[r²SCAN+rVV10] HF adsorbed on amorphous SiO2 with 2.1 OSiMe3 and 2.1 OH per nm², coverage 0.69 per nm², intact (remark: distant slab atoms move, so it may depend on the cell's size; one small patch, and a learned potential made the glass; the surface is metastable, as it has a lower form): shortest H···O hydrogen-bond distance (adsorbate F-H donor) = 1.55 angstrom, largest F-H bond length change upon adsorption = 0.041 angstrom
[r²SCAN+rVV10] butanal adsorbed on TiN(111), with a full layer of NH in the places of the next N, intact molecule, surface coverage 1.08 nm^-2 (remark: an idealized termination): closest H···O hydrogen-bonding contact, surface N-H as donor = 2.26 angstrom
[r²SCAN+rVV10] SiPh(OMe)3 adsorbed on β-Si3N4(0001) with 6.0 F and 6.0 NH per nm², intact molecule, surface coverage 0.67 nm^-2: closest H···O hydrogen-bonding contact, surface N-H as donor = 2.00 angstrom, largest C-O bond length change upon adsorption = 0.014 angstrom, largest Si-O bond length change upon adsorption = 0.010 angstrom
[r²SCAN+rVV10] aniline adsorbed on GaN(0001), with OH on three in four of the top Ga atoms and H2O on the rest, intact molecule, surface coverage 0.95 nm^-2 (remark: the slab has an unscreened polarization field; the surface is metastable, as it has a lower form; at best metastable, as a reacted form is lower in r2SCAN+rVV10): closest H···N hydrogen-bonding contact, surface O-H as donor = 1.82 angstrom, largest C-N bond length change upon adsorption = 0.012 angstrom
[r²SCAN+rVV10] SiH(NMe2)3 adsorbed on hydroxylated α-Al2O3(0001), with 15.3 bridging OH per nm², intact molecule, surface coverage 0.73 nm^-2: closest H···N hydrogen-bonding contact, surface O-H as donor = 1.99 angstrom, largest Si-N bond length change upon adsorption = 0.027 angstrom, largest C-N bond length change upon adsorption = 0.021 angstrom
[r²SCAN+rVV10] Ta(NtBu)(NEt2)3 adsorbed on Si(100)-(2×1), with one OH and one H on each dimer, and every OH on the same side of the row, intact molecule, surface coverage 0.42 nm^-2 (remark: at best metastable, as a reacted form is lower in r2SCAN+rVV10): closest H···N hydrogen-bonding contact, surface O-H as donor = 1.79 angstrom, largest Ta-N bond length change upon adsorption = 0.027 angstrom, largest C-N bond length change upon adsorption = 0.014 angstrom